DFT results

r2SCAN meta-GGA gives an O atom (bonded to 3 In and 1 Ga; 2.77 Å from the defect) at interstitial H (charge +1; as a hydroxyl; nearest metals Ga at 2.3 Å, Ga at 2.6 Å, In at 2.8 Å, In at 3.1 Å and In at 3.1 Å) in InGaZnO$_{4}$ (amorphous, quench rate = 3 K/ps) (remark: not checked against measurements; a learned potential made the glass; without the cell's charged background, about 0.2 eV higher per unit of positive charge; with the core hole its sign may differ) an initial-state ΔBE(O 1s) vs. the O mean in the defect-free film of 0.44 eV and an O 1s binding energy shift in the initial-state approximation, relative to the same atom without the defect of 0.13 eV.